monoclinic cesium calcium selenide (Cs2CaSe2) [C2/c], P on the Se site, 1/12 substitution by HSE06 hybrid DFT (remark: doubtful: two programs disagree under PBEsol) -> largest spin moment on one atom 0.597 μB
Zn-kapellasite (Cl2Cu3H6O6Zn) by BEEF-vdW -> largest spin moment on one atom 0.621 μB
Ag4BC23F20 [Imm2] by rVV10 -> largest spin moment on one atom 0.116 μB
Sr3MoO6 [R-3], neutral O vacancy (site 1 of 2), 40-atom cell by r2SCAN meta-GGA (remark: doubtful: two programs disagree under PBEsol) -> largest spin moment on one atom 0.537 μB
BaVF6 [R-3], (11-20) surface, 7.4 Å film by DFT (PBEsol) -> largest spin moment on one atom 0.932 μB
triclinic lanthanum cobalt nickel oxide (La4CoNi3O10) [P-1] by r2SCAN meta-GGA -> largest spin moment on one atom 1.598 μB
L12 CrPt3 [Pm-3m], Co substituting for Pt, 1 in 24 by HSE06 hybrid DFT -> largest spin moment on one atom 3.470 μB
monoclinic NpO5Se [P21/m], nanosheet, 2-layer by HSE06+D3(BJ) -> largest spin moment on one atom 0.809 μB